## Ni3Ga7 in Im-3m, no. 229, compare: structure
DFT-LDA results
volume in LDA: 14.02 Å³ per atom
formation energy in LDA: -0.374 eV per atom

## V5Al2C3 in R-3m, no. 166, compare: mixture
DFT-LDA results
volume in LDA: 10.84 Å³ per atom
formation energy in LDA: -0.597 eV per atom

## Ni3Si2 in Cmcm, compare: mixture
DFT-LDA results
volume in LDA: 10.79 Å³ per atom
formation energy in LDA: -0.627 eV per atom
observed: Ni3Si2 (Cmc21): formation enthalpy = -232.3 kJ/mol (298 K)